Calculated properties

Task: estimate the MS2 result for Cu2SiSe2S in Cmc21 (remark: doubtful: it includes the strain energy of another functional's geometry).
Answer: ΔH$_f$ -0.26 eV atom⁻¹

Q: What does vdW-DF-C09 give for a neutral tungsten-site vacancy (site 1 of 3) in VWN$_2$ in P3m1, No. 156 (48-atom host supercell)?
A: The mean density of states in a window of roughly ±0.4 eV centred on E$_F$ is 0.390 states/eV per atom.

Task: estimate the r2SCAN+SOC result for a neutral palladium antisite on the silver site in PdAg$_2$GaF$_6$ in P$\bar{1}$, No. 2 (relative to the pure elements, supercell of 30 atoms) (remark: doubtful: it includes the strain energy of another functional's geometry).
Answer: formation enthalpy 1.20 eV

Q: What does HSE give for the L12 YTl$_3$(111) surface (5.4 Å thin film) (remark: doubtful: it includes the strain energy of another functional's geometry)?
A: The surface energy γ is 0.63 J/m².

Q: What does PBEsol+DMFT give for a neutral oxygen-site vacancy in CdCoC$_2$O$_6$ in R$\bar{3}$, No. 148 (40-atom host supercell)?
A: The largest paramagnetic-state d-shell local moment at long times is 2.914 Bohr magnetons and the largest instantaneous d-electron local moment is 2.932 Bohr magnetons.

Task: estimate the r²SCAN result for Ni$_8$CuSn$_2$Sb in Cm, No. 8.
Answer: cell parameter a 22.19 Å, lattice parameter b 3.726 Å and unit cell dimension c 3.742 Å

Q: What does HSE give for bismuth replacing vanadium (9-fold site) in SrV$_3$O$_7$ in Pmmn, No. 59 (1 out of 12) (remark: doubtful: it includes the strain energy of another functional's geometry)?
A: The substitution energy E$_{sub}$ is 6.91 eV.

Q: What does r²SCAN give for the KH$_2$MnPO$_5$(100) surface in Pmn2$_1$, No. 31 (11.3 Å thin film) (remark: not the ground state)?
A: The net magnetic moment μ is 0.50 Bohr magnetons per atom.

Q: What does MACE-MPA-0 (machine-learned potential) give for Zr$_4$IrPtNi$_2$Ge$_8$ in Cm, No. 8?
A: The bulk elastic modulus is 97 GPa.

Q: What does optB88-vdW give for a neutral tantalum-site vacancy (site 1 of 2) in Ta$_3$V$_2$C$_5$ in R$\bar{3}$m, No. 166 (relative to the pure elements, supercell of 40 atoms) (remark: doubtful: it includes the strain energy of another functional's geometry)?
A: The formation enthalpy is 4.04 eV.

Q: What does HSE give for the (11-20) surface of GdCd2 in P6/mmm (4.9 Å film)?
A: The theoretical VBM–CBM gap is 0.00 eV.

Q: What does PBEsol+U give for the (001) surface of Na2TiO3 in C2/c (10.0 Å film)?
A: The E$_{vac}$ − E$_{VBM}$ is 4.78 eV.

Q: What does HSE12s give for the Sc$_2$RuCo(110) surface in Fm$\bar{3}$m, No. 225 (11.0 Å thin film)?
A: The mean density of states in a window of roughly ±0.2 eV centred on E$_F$ is 0.554 states/eV per atom.

Task: estimate the r²SCAN result for ordered Cu$_2$CdSn$_{0.5}$Si$_{0.5}$SSe$_3$ in Cm, No. 8.
Answer: harmonic mean of the directional hole effective masses 0.267 m_0 and ΔE$_{mix}$ vs. Cm Cu$_2$CdSnSSe$_3$ and Cm Cu$_2$CdSiSSe$_3$ 8.853 meV atom⁻¹

Task: estimate the r²SCAN result for tungsten replacing niobium in Ti$_3$NbN in R$\bar{3}$m, No. 166 (1 out of 7).
Answer: cell parameter a 5.883 Å, unit cell dimension c 7.204 Å, average distance from the dopant site to its 12 nearest neighbors 2.912 Å and relative change in volume per atom -0.552 %

Task: estimate the GGA-PBEsol result for a neutral copper-site vacancy in CuCoNiO$_4$ in Imma, No. 74 (28-atom host supercell).
Answer: cell spin magnetic moment 1 Bohr magnetons and maximum spin magnetic moment on a single atom 0.201 Bohr magnetons